Calculated properties

Task: estimate the vdW-DF3-opt2 result for CaLa₂Zn (P4/mmm).
Answer: N(E) within ~0.4 eV of E_F 1.280 states/eV per atom

Task: estimate the GGA-PBEsol result for a neutral C vacancy (next to 3 Al and 3 Ta) in Al4Ta2C5 (C2/m) (33-atom cell).
Answer: N(E) within ~0.4 eV of E_F 0.147 states/eV per atom

Task: estimate the r²SCAN result for Au substituting for Mn (3-fold site) in Mn₂₃C₆ (Fm3̄m) (1 in 23) (remark: doubtful).
Answer: N(E) within ~0.4 eV of E_F 0.618 states/eV per atom, spin polarization near the Fermi level 7.79 %, total magnetic moment per cell 3.737 Bohr magnetons and maximum site-projected spin moment 3.595 Bohr magnetons

Task: estimate the EV93 result for TiZrSeO₅ (Pm).
Answer: N(E) within ~0.4 eV of E_F 0.258 states/eV per atom, spin polarization near the Fermi level 24.81 % and maximum site-projected spin moment 0.070 Bohr magnetons

Task: estimate the HISS result for Ta substituting for Zr in ZrIr2 (I41/amd) (1 in 8).
Answer: N(E) within ~0.4 eV of E_F 0.376 states/eV per atom

Task: estimate the GGA-PBEsol result for TiCu2Sb (P4/mmm).
Answer: N(E) within ~0.4 eV of E_F 0.480 states/eV per atom

Task: estimate the GGA-PBEsol result for Ga substituting for B in SrIr₂B₂ (Fddd) (1 in 12).
Answer: N(E) within ~0.4 eV of E_F 0.205 states/eV per atom

Q: What does GGA-PBEsol give for F substituting for O in Sr₃MgO (Pm3̄m) (1 in 8)?
A: The N(E) within ~0.4 eV of E_F is 0.715 states/eV per atom.